formula  space group  method  result
YNi2Ge2  P4/nmm  r2SCAN meta-GGA  Ge 4p orbital occupancy per atom 3.1; germanium 4p band centre (filled states only, Fermi level at zero) -3.60 eV
monoclinic Eu2Mn(BO3)2  C2/m, #12  r2SCAN+U  Eu 5d orbital occupancy per atom 0.8; occupied Eu 5d band centre relative to the VBM -6.80 eV; Eu 4f orbital occupancy per atom 6.9; occupied Eu 4f band centre relative to the VBM -0.22 eV; Mn 3d orbital occupancy per atom 5.2; occupied Mn 3d band centre relative to the VBM -5.05 eV
TiAl3-type TaGa3  -  r2SCAN meta-GGA  Ta 5d orbital occupancy per atom 4.4; tantalum 5d band centre (filled states only, Fermi level at zero) -2.95 eV; Ga 4s orbital occupancy per atom 1.0; gallium 4s band centre (filled states only, Fermi level at zero) -7.44 eV; Ga 4p orbital occupancy per atom 2.1; gallium 4p band centre (filled states only, Fermi level at zero) -4.90 eV
monoclinic Ho5Ir2  C2/c, #15  r2SCAN meta-GGA  Ho 5d orbital occupancy per atom 2.0; holmium 5d band centre (filled states only, Fermi level at zero) -2.10 eV; Ir 5d orbital occupancy per atom 8.1; iridium 5d band centre (filled states only, Fermi level at zero) -2.95 eV
orthorhombic SrLaPdPt  Amm2, #38  r2SCAN meta-GGA  La 5d orbital occupancy per atom 2.1; lanthanum 5d band centre (filled states only, Fermi level at zero) -2.64 eV; La 4f orbital occupancy per atom 0.2; lanthanum 4f band centre (filled states only, Fermi level at zero) -2.47 eV; Pd 4d orbital occupancy per atom 9.5; palladium 4d band centre (filled states only, Fermi level at zero) -2.95 eV
LaMgPd2Ga2  P-3m1  r2SCAN meta-GGA  Ga 4s orbital occupancy per atom 1.3; gallium 4s band centre (filled states only, Fermi level at zero) -6.43 eV; Ga 4p orbital occupancy per atom 2.4; gallium 4p band centre (filled states only, Fermi level at zero) -2.41 eV
tetragonal Ba2RhPd3As4  P-4m2, #115  r2SCAN meta-GGA  As 4s orbital occupancy per atom 1.7; arsenic 4s band centre (filled states only, Fermi level at zero) -11.22 eV; As 4p orbital occupancy per atom 3.8; arsenic 4p band centre (filled states only, Fermi level at zero) -3.48 eV
tetragonal Y2Cu3AgGe4  P-4m2, #115  r2SCAN meta-GGA  Ge 4s orbital occupancy per atom 1.5; germanium 4s band centre (filled states only, Fermi level at zero) -8.94 eV; Ge 4p orbital occupancy per atom 3.2; germanium 4p band centre (filled states only, Fermi level at zero) -3.41 eV
triclinic Cu9V4O18Cl2  P-1, #2  r2SCAN+U  Cu 3d orbital occupancy per atom 9.2; occupied Cu 3d band centre relative to the VBM -3.74 eV; V 3d orbital occupancy per atom 2.9; occupied V 3d band centre relative to the VBM -4.07 eV; O 2p orbital occupancy per atom 4.9; occupied O 2p band centre relative to the VBM -3.41 eV
tetragonal HoPd2Ge2  I4/mmm, #139  r2SCAN meta-GGA  Ho 5d orbital occupancy per atom 2.0; holmium 5d band centre (filled states only, Fermi level at zero) -2.58 eV; Pd 4d orbital occupancy per atom 9.3; palladium 4d band centre (filled states only, Fermi level at zero) -3.62 eV; Ge 4s orbital occupancy per atom 1.3; germanium 4s band centre (filled states only, Fermi level at zero) -9.42 eV
rhombohedral CrP2S6  R3, #146  r2SCAN+rVV10  Cr 3d orbital occupancy per atom 4.7; chromium 3d band centre (filled states only, Fermi level at zero) -2.10 eV; P 3p orbital occupancy per atom 2.9; S 3p orbital occupancy per atom 4.4; sulfur 3p band centre (filled states only, Fermi level at zero) -2.61 eV
tetragonal Sc5HfPd4  P4/mmm, #123  r2SCAN meta-GGA  Sc 3d orbital occupancy per atom 1.8; scandium 3d band centre (filled states only, Fermi level at zero) -2.12 eV; Hf 5d orbital occupancy per atom 3.2; hafnium 5d band centre (filled states only, Fermi level at zero) -1.06 eV; Pd 4d orbital occupancy per atom 9.3; palladium 4d band centre (filled states only, Fermi level at zero) -3.71 eV